Simulation summary

PBEsol ΔSCF on r2SCAN+rVV10 geometries predicts that an N atom (in C8H19MoN2O; bonded to C and Mo) of the adsorbed product of the step O-Mo(NtBu)2(NMe2)* + H2O → O-Mo(NtBu)2(OH)* + HNMe2 (earlier: Mo(NtBu)2(NMe2)2 binds at O-H and loses NMe2 as HNMe2) on α-cristobalite SiO₂(101) with 4.9 Q³ silanols/nm² (coverage 0.61 per nm²) (remark: its lab check passed, but had no case like this; the product may have lower forms) has a BE(N 1s) relative to E_vac of the surface prior to adsorption (single-line experimental calibration) of 403.62 eV.

r2SCAN ΔSCF on r2SCAN+rVV10 geometries gives a surface N atom (bonded to 3 Si, and to Hf of the adsorbate; 1.2 Å below the adsorbate-free surface's top heavy atom) beside the adsorbed product of the step N-H* + N-Hf(NEtMe)3* → (N)2Hf(NEtMe)2* + HNEtMe (earlier: Hf(NEtMe)4 binds at N-H and loses NEtMe as HNEtMe) on β-Si₃N₄(0001) slab terminated by 6.0 NH₂ and 6.0 NH per square nanometer of surface (coverage 0.67 per nm²) (remark: its lab check passed, but had no case like this; the product may have lower forms) a BE(N 1s) relative to E_vac of the surface prior to adsorption (single-line experimental calibration) of 400.71 eV, a N 1s binding energy shift relative to the substrate peak of 0.29 eV, an initial-state term of ΔEB(N 1s) relative to the substrate line of 0.28 eV and a ΔBE_final(N 1s) vs. substrate peak of 0.01 eV.